compound, case, method, bond distance of the new B-C bond in the product state [Å], bond distance of the new H-Si bond in the product state [Å]
otherwise H-covered 4H-SiC(000-1) with bilayer steps, "reaction BH3(g) → BH2* + H* (dissociative adsorption; BH2 goes to the C atom and H to the Si atom) at an atom of a step's edge and a top atom bonded to it (bare Si and bare C), 2.62 nm² cell", r²SCAN+rVV10, 1.53, 1.49